DFT results

harmonic transition-state theory on optB88-vdW//rev-vdW-DF2 gives the reaction Al(CH3CH(CH2)CH3)Cl2* → Al(CH3CH(CH2)CH3)Cl* + Cl* on Al-terminated NiAl(100) (remark: the same calculation in rev-vdW-DF2 missed its lab check on barriers) a log10 of the forward rate coefficient in s⁻¹ at 200 °C of 10.8, a log10 of the forward rate coefficient in s⁻¹ at 300 °C of 11.2, a log10 of the forward rate coefficient in s⁻¹ at 400 °C of 11.5, a log₁₀(k_−1/s⁻¹), reverse step, per site with θ = 1 for each reacting adsorbate, T = 300 °C of 11.3 and a log10 of the reactive uptake coefficient per gas-surface collision at T = 300 °C of 0.0.